Computed values

r2SCAN + one-dimensional multiphonon theory with HSE06 coupling run on m-HfO2, Au interstitial defect, net spin 0 μB at charge +1 and 1 μB at charge 0 (remark: one charge is never the lowest (negative U); from an extrapolated curve; near or past the s-wave limit, so it only shows fast capture; such values missed their lab check badly, and real capture can be far faster) finished: direct multiphonon capture cross-section at 300 K (electron capture at charge +1) = 3e-13 cm²